First-principles data

[the study of doping limits (r2SCAN, against HSE06's band edges)] Cu4SnP10 (R3m): E_CBM − E_pin for n-type doping = -0.68 eV, p-type Fermi-level pinning energy above the valence-band maximum = 0.10 eV
[the study of doping limits (r2SCAN, against HSE06's band edges)] orthorhombic ZnAs: E_CBM − E_pin for n-type doping = 0.22 eV, p-type Fermi-level pinning energy above the valence-band maximum = -0.69 eV
[the study of doping limits (r2SCAN+rVV10, against HSE06's band edges)] GaS2 (P-1): E_CBM − E_pin for n-type doping = 1.28 eV
[the study of doping limits (r2SCAN, against HSE06's band edges)] BaSnS3 (Pnma): E_CBM − E_pin for n-type doping = -0.223 eV, p-type Fermi-level pinning energy above the valence-band maximum = 0.38 eV